With DFT (r2SCAN), we obtain for K-dawsonite (potassium aluminum carbonate hydroxide) a m*_DOS (electrons) of 0.62 m_0, a conduction-band effective DOS at room temperature of 1.2e+19 cm^-3, a CB1–CB2 separation of 0.52 eV, an effective hole mass of 5.0 m_0, a m*_DOS,h of 4.7 m_0 and an effective density of states in the valence band at room temperature of 2.5e+20 cm^-3.
With DFT (r2SCAN), we obtain for orthorhombic RhEu2La (Cmcm, #63) a number of electrons in occupied 4f states per Eu atom of 6.8, a band center ε_4f − E_F of occupied Eu states of -0.49 eV, a number of electrons in occupied 4d states per Rh atom of 8.3 and a band center ε_4d − E_F of occupied Rh states of -2.54 eV.
Calculations on hexagonal Sc10Si3Sb3 (P-62m, #189) with DFT (r2SCAN) yield a plasma frequency of 2.26 eV, a Fermi velocity v_F (rms) of 2.50 ×10⁵ m/s, a ρ·λ of 25.2 ×10⁻¹⁶ Ω m², a smallest intraband plasma frequency of 2.21 eV, a maximum plasma frequency of 2.34 eV and a best-axis ρλ of 24.3 ×10⁻¹⁶ Ω m².
With DFT (r2SCAN), we obtain for BaZnBe2(BO3)2F2 (P-3) a m*_DOS (electrons) of 0.60 m_0, a conduction-band effective DOS at room temperature of 1.2e+19 cm^-3, a CB1–CB2 separation of 1.11 eV, an effective hole mass of 2.9 m_0, a m*_DOS,h of 9.3 m_0 and an effective density of states in the valence band at room temperature of 7.1e+20 cm^-3.